DFT results

r2SCAN+U run on V2MgCuO7 (No. 13) finished: average net Bader charge per Cu atom = 1.30 e, average net Bader charge per Mg atom = 1.78 e, average net Bader charge per V atom = 2.32 e, average net Bader charge per O atom = -1.10 e
r2SCAN run on La2Si (No. 189) finished: average net Bader charge per La atom = 0.96 e, average net Bader charge per Si atom = -1.92 e
r2SCAN run on FeMnHf2 (No. 225) finished: average net Bader charge per Hf atom = 1.07 e, average net Bader charge per Mn atom = -0.90 e, average net Bader charge per Fe atom = -1.25 e
r2SCAN run on AlCu6Ge (No. 25) finished: average net Bader charge per Cu atom = -0.25 e, average net Bader charge per Al atom = 1.56 e, average net Bader charge per Ge atom = -0.07 e
r2SCAN+U run on UGa2NaI8 (No. 10) finished: average net Bader charge per Na atom = 0.87 e, average net Bader charge per Ga atom = 0.69 e, average net Bader charge per U atom = 1.98 e, average net Bader charge per I atom = -0.53 e
r2SCAN run on Zr5FeRh2 (Pbam) finished: average net Bader charge per Zr atom = 1.27 e, average net Bader charge per Fe atom = -2.10 e, average net Bader charge per Rh atom = -2.12 e
r2SCAN+rVV10 run on Ag2SbAsTe4 (No. 10) finished: average net Bader charge per Ag atom = 0.18 e, average net Bader charge per Sb atom = 0.59 e, average net Bader charge per As atom = 0.19 e, average net Bader charge per Te atom = -0.28 e
r2SCAN run on Ti7VN8 (Fm-3m) finished: average net Bader charge per Ti atom = 1.85 e, average net Bader charge per V atom = 1.57 e, average net Bader charge per N atom = -1.82 e